crystal & space group & case & method & density of states within about 0.2 eV of the Fermi level [states/eV per atom] \\
\hline
Ru2CoAl3 & Cmmm & - & r²SCAN & 0.690 \\
WIrO$_{4}$ & Cmmm & (100) biaxial strain, ε = +0.5% & LAK & 0.230 \\